{"compound": "tetragonal ZrPd6Ag intermetallic", "space_group": "P4/mmm", "method": "r2SCAN", "remark": "metallic, and in good metals electrons carry most of the heat", "ratio of bulk modulus to shear modulus": 3.13, "vl [km/s]": 4.64, "S-wave velocity VS [km/s]": 2.20, "mean acoustic wave velocity [km/s]": 2.47, "TD [K]": 293, "amorphous limit of the lattice thermal conductivity [W/(m·K)]": 0.80}
{"compound": "cubic lanthanum antimonide (La7Sb)", "space_group": "Fm-3m", "method": "r2SCAN", "remark": "metallic, and in good metals electrons carry most of the heat", "ratio of bulk modulus to shear modulus": 1.61, "vl [km/s]": 2.99, "S-wave velocity VS [km/s]": 1.74, "mean acoustic wave velocity [km/s]": 1.93, "TD [K]": 179, "amorphous limit of the lattice thermal conductivity [W/(m·K)]": 0.35}
{"compound": "monoclinic niobium iridium sulfide (Nb2IrS6)", "space_group": "C2/m", "method": "r²SCAN+rVV10", "remark": "metallic, and in good metals electrons carry most of the heat", "ratio of bulk modulus to shear modulus": 1.73, "vl [km/s]": 3.89, "S-wave velocity VS [km/s]": 2.23, "mean acoustic wave velocity [km/s]": 2.47, "TD [K]": 273, "amorphous limit of the lattice thermal conductivity [W/(m·K)]": 0.64}
{"compound": "triclinic In3ZnAsSe4", "space_group": "P1", "method": "r²SCAN+rVV10", "ratio of bulk modulus to shear modulus": 1.85, "vl [km/s]": 3.44, "S-wave velocity VS [km/s]": 1.93, "mean acoustic wave velocity [km/s]": 2.15, "TD [K]": 212, "amorphous limit of the lattice thermal conductivity [W/(m·K)]": 0.45}
{"compound": "tetragonal CoRhAl2 intermetallic", "space_group": "P4/mmm", "method": "r2SCAN", "remark": "metallic, and in good metals electrons carry most of the heat", "ratio of bulk modulus to shear modulus": 1.59, "vl [km/s]": 7.09, "S-wave velocity VS [km/s]": 4.14, "mean acoustic wave velocity [km/s]": 4.59, "TD [K]": 592, "amorphous limit of the lattice thermal conductivity [W/(m·K)]": 1.6}
{"compound": "tetragonal Ti2V2Pd intermetallic", "space_group": "I4/mmm", "method": "r2SCAN", "remark": "metallic, and in good metals electrons carry most of the heat", "ratio of bulk modulus to shear modulus": 2.91, "vl [km/s]": 5.97, "S-wave velocity VS [km/s]": 2.90, "mean acoustic wave velocity [km/s]": 3.25, "TD [K]": 395, "amorphous limit of the lattice thermal conductivity [W/(m·K)]": 1.1}
{"compound": "Sc4Ru3Cu", "space_group": "P4/mmm", "method": "r2SCAN", "remark": "metallic, and in good metals electrons carry most of the heat", "ratio of bulk modulus to shear modulus": 2.30, "vl [km/s]": 5.58, "S-wave velocity VS [km/s]": 2.93, "mean acoustic wave velocity [km/s]": 3.28, "TD [K]": 384, "amorphous limit of the lattice thermal conductivity [W/(m·K)]": 0.99}
{"compound": "GaNbO4", "space_group": "I-4", "method": "r²SCAN+rVV10", "ratio of bulk modulus to shear modulus": 0.82, "vl [km/s]": 2.43, "S-wave velocity VS [km/s]": 1.66, "mean acoustic wave velocity [km/s]": 1.80, "TD [K]": 188, "amorphous limit of the lattice thermal conductivity [W/(m·K)]": 0.39}
{"compound": "cubic ZrBe13 intermetallic", "space_group": "Fm-3c", "method": "r2SCAN", "remark": "metallic, and in good metals electrons carry most of the heat", "ratio of bulk modulus to shear modulus": 0.90, "vl [km/s]": 10.6, "S-wave velocity VS [km/s]": 7.12, "mean acoustic wave velocity [km/s]": 7.78, "TD [K]": 1117, "amorphous limit of the lattice thermal conductivity [W/(m·K)]": 3.2}
{"compound": "monoclinic silver fluorophosphate", "space_group": "C2/c", "method": "r2SCAN", "ratio of bulk modulus to shear modulus": 5.75, "vl [km/s]": 3.52, "S-wave velocity VS [km/s]": 1.32, "mean acoustic wave velocity [km/s]": 1.50, "TD [K]": 188, "amorphous limit of the lattice thermal conductivity [W/(m·K)]": 0.61}
{"compound": "hexagonal ruthenium aluminum germanide (RuAl6Ge2)", "space_group": "P-62m", "method": "r2SCAN", "remark": "metallic, and in good metals electrons carry most of the heat", "ratio of bulk modulus to shear modulus": 2.11, "vl [km/s]": 5.82, "S-wave velocity VS [km/s]": 3.14, "mean acoustic wave velocity [km/s]": 3.50, "TD [K]": 410, "amorphous limit of the lattice thermal conductivity [W/(m·K)]": 1.0}
{"compound": "monoclinic Sr2Rh2Al3 intermetallic", "space_group": "C2/m", "method": "r2SCAN", "remark": "metallic, and in good metals electrons carry most of the heat", "ratio of bulk modulus to shear modulus": 1.98, "vl [km/s]": 4.83, "S-wave velocity VS [km/s]": 2.65, "mean acoustic wave velocity [km/s]": 2.96, "TD [K]": 315, "amorphous limit of the lattice thermal conductivity [W/(m·K)]": 0.72}
{"compound": "orthorhombic yttrium ruthenium boride (Y2RuB6)", "space_group": "Pbam", "method": "r2SCAN", "remark": "metallic, and in good metals electrons carry most of the heat", "ratio of bulk modulus to shear modulus": 1.09, "vl [km/s]": 8.79, "S-wave velocity VS [km/s]": 5.65, "mean acoustic wave velocity [km/s]": 6.20, "TD [K]": 838, "amorphous limit of the lattice thermal conductivity [W/(m·K)]": 2.3}
{"compound": "monoclinic BaRhSn intermetallic", "space_group": "C2/m", "method": "r2SCAN", "remark": "metallic, and in good metals electrons carry most of the heat", "ratio of bulk modulus to shear modulus": 1.66, "vl [km/s]": 2.97, "S-wave velocity VS [km/s]": 1.72, "mean acoustic wave velocity [km/s]": 1.91, "TD [K]": 186, "amorphous limit of the lattice thermal conductivity [W/(m·K)]": 0.38}
{"compound": "La3Al4Sn2", "space_group": "P-62m", "method": "r2SCAN", "remark": "metallic, and in good metals electrons carry most of the heat", "ratio of bulk modulus to shear modulus": 1.78, "vl [km/s]": 4.47, "S-wave velocity VS [km/s]": 2.54, "mean acoustic wave velocity [km/s]": 2.82, "TD [K]": 285, "amorphous limit of the lattice thermal conductivity [W/(m·K)]": 0.61}
{"compound": "tetragonal Y5IrIn4 intermetallic", "space_group": "P4/mmm", "method": "r2SCAN", "remark": "metallic, and in good metals electrons carry most of the heat", "ratio of bulk modulus to shear modulus": 2.42, "vl [km/s]": 3.87, "S-wave velocity VS [km/s]": 2.00, "mean acoustic wave velocity [km/s]": 2.24, "TD [K]": 227, "amorphous limit of the lattice thermal conductivity [W/(m·K)]": 0.51}
{"compound": "tetragonal lanthanum palladium silver phosphide (La2Pd3AgP4)", "space_group": "P-4m2", "method": "r2SCAN", "remark": "metallic, and in good metals electrons carry most of the heat", "ratio of bulk modulus to shear modulus": 2.63, "vl [km/s]": 4.93, "S-wave velocity VS [km/s]": 2.48, "mean acoustic wave velocity [km/s]": 2.78, "TD [K]": 313, "amorphous limit of the lattice thermal conductivity [W/(m·K)]": 0.79}
{"compound": "Mn5FeCo4", "space_group": "P4/mmm", "method": "r2SCAN", "remark": "metallic, and in good metals electrons carry most of the heat", "ratio of bulk modulus to shear modulus": 1.75, "vl [km/s]": 6.15, "S-wave velocity VS [km/s]": 3.50, "mean acoustic wave velocity [km/s]": 3.89, "TD [K]": 508, "amorphous limit of the lattice thermal conductivity [W/(m·K)]": 1.4}
{"compound": "tetragonal barium iridium gallium germanide (BaIr2GaGe)", "space_group": "I4mm", "method": "r2SCAN", "remark": "metallic, and in good metals electrons carry most of the heat", "ratio of bulk modulus to shear modulus": 1.40, "vl [km/s]": 3.75, "S-wave velocity VS [km/s]": 2.26, "mean acoustic wave velocity [km/s]": 2.50, "TD [K]": 271, "amorphous limit of the lattice thermal conductivity [W/(m·K)]": 0.61}
{"compound": "cubic Sr3Pd3Bi4 intermetallic", "space_group": "I-43d", "method": "r²SCAN+rVV10", "remark": "metallic, and in good metals electrons carry most of the heat", "ratio of bulk modulus to shear modulus": 6.15, "vl [km/s]": 2.81, "S-wave velocity VS [km/s]": 1.03, "mean acoustic wave velocity [km/s]": 1.17, "TD [K]": 115, "amorphous limit of the lattice thermal conductivity [W/(m·K)]": 0.30}
{"compound": "AuS2O6F2", "space_group": "P-1", "method": "r²SCAN+rVV10", "ratio of bulk modulus to shear modulus": 2.14, "vl [km/s]": 2.47, "S-wave velocity VS [km/s]": 1.32, "mean acoustic wave velocity [km/s]": 1.48, "TD [K]": 182, "amorphous limit of the lattice thermal conductivity [W/(m·K)]": 0.49}
{"compound": "tetragonal strontium cobalt ruthenium germanide (Sr2Co3RuGe4)", "space_group": "P-4m2", "method": "r2SCAN", "remark": "metallic, and in good metals electrons carry most of the heat", "ratio of bulk modulus to shear modulus": 1.37, "vl [km/s]": 4.70, "S-wave velocity VS [km/s]": 2.86, "mean acoustic wave velocity [km/s]": 3.16, "TD [K]": 357, "amorphous limit of the lattice thermal conductivity [W/(m·K)]": 0.84}
{"compound": "Ti2CoAl3", "space_group": "P63/mmc", "method": "r2SCAN", "remark": "metallic, and in good metals electrons carry most of the heat", "ratio of bulk modulus to shear modulus": 1.35, "vl [km/s]": 7.80, "S-wave velocity VS [km/s]": 4.76, "mean acoustic wave velocity [km/s]": 5.26, "TD [K]": 638, "amorphous limit of the lattice thermal conductivity [W/(m·K)]": 1.6}
{"compound": "orthorhombic Y3Co3Al intermetallic", "space_group": "Cmcm", "method": "r2SCAN", "remark": "metallic, and in good metals electrons carry most of the heat", "ratio of bulk modulus to shear modulus": 2.67, "vl [km/s]": 4.60, "S-wave velocity VS [km/s]": 2.30, "mean acoustic wave velocity [km/s]": 2.58, "TD [K]": 285, "amorphous limit of the lattice thermal conductivity [W/(m·K)]": 0.71}
{"compound": "tetragonal Tb5Au2Bi intermetallic", "space_group": "I4/mcm", "method": "r2SCAN", "remark": "metallic, and in good metals electrons carry most of the heat", "ratio of bulk modulus to shear modulus": 2.57, "vl [km/s]": 3.07, "S-wave velocity VS [km/s]": 1.55, "mean acoustic wave velocity [km/s]": 1.74, "TD [K]": 172, "amorphous limit of the lattice thermal conductivity [W/(m·K)]": 0.38}
{"compound": "tetragonal Y5Fe2Bi intermetallic", "space_group": "I4/mcm", "method": "r2SCAN", "remark": "metallic, and in good metals electrons carry most of the heat", "ratio of bulk modulus to shear modulus": 1.71, "vl [km/s]": 4.01, "S-wave velocity VS [km/s]": 2.30, "mean acoustic wave velocity [km/s]": 2.56, "TD [K]": 255, "amorphous limit of the lattice thermal conductivity [W/(m·K)]": 0.54}
{"compound": "tetragonal LaSc2In3 intermetallic", "space_group": "P4/mmm", "method": "r2SCAN", "remark": "metallic, and in good metals electrons carry most of the heat", "ratio of bulk modulus to shear modulus": 2.34, "vl [km/s]": 3.96, "S-wave velocity VS [km/s]": 2.07, "mean acoustic wave velocity [km/s]": 2.31, "TD [K]": 236, "amorphous limit of the lattice thermal conductivity [W/(m·K)]": 0.53}
{"compound": "tetragonal TiRhPtGa intermetallic", "space_group": "I-4m2", "method": "r2SCAN", "remark": "metallic, and in good metals electrons carry most of the heat", "ratio of bulk modulus to shear modulus": 2.61, "vl [km/s]": 5.23, "S-wave velocity VS [km/s]": 2.64, "mean acoustic wave velocity [km/s]": 2.95, "TD [K]": 361, "amorphous limit of the lattice thermal conductivity [W/(m·K)]": 0.98}
{"compound": "triclinic hafnium zirconium oxide (Hf3ZrO8)", "space_group": "P-1", "method": "r2SCAN", "ratio of bulk modulus to shear modulus": 2.01, "vl [km/s]": 6.11, "S-wave velocity VS [km/s]": 3.34, "mean acoustic wave velocity [km/s]": 3.72, "TD [K]": 490, "amorphous limit of the lattice thermal conductivity [W/(m·K)]": 1.4}
{"compound": "tetragonal CrRu2Zn2 intermetallic", "space_group": "I4/mmm", "method": "r2SCAN", "remark": "metallic, and in good metals electrons carry most of the heat", "ratio of bulk modulus to shear modulus": 2.30, "vl [km/s]": 5.19, "S-wave velocity VS [km/s]": 2.72, "mean acoustic wave velocity [km/s]": 3.04, "TD [K]": 383, "amorphous limit of the lattice thermal conductivity [W/(m·K)]": 1.1}
{"compound": "triclinic lithium iron molybdenum oxide (LiFeMo2O8)", "space_group": "P-1", "method": "r²SCAN+U", "ratio of bulk modulus to shear modulus": 1.98, "vl [km/s]": 4.74, "S-wave velocity VS [km/s]": 2.60, "mean acoustic wave velocity [km/s]": 2.90, "TD [K]": 364, "amorphous limit of the lattice thermal conductivity [W/(m·K)]": 0.98}
{"compound": "monoclinic HgAg2SiTe3Se", "space_group": "Cm", "method": "r²SCAN+rVV10", "ratio of bulk modulus to shear modulus": 3.37, "vl [km/s]": 2.89, "S-wave velocity VS [km/s]": 1.33, "mean acoustic wave velocity [km/s]": 1.50, "TD [K]": 145, "amorphous limit of the lattice thermal conductivity [W/(m·K)]": 0.32}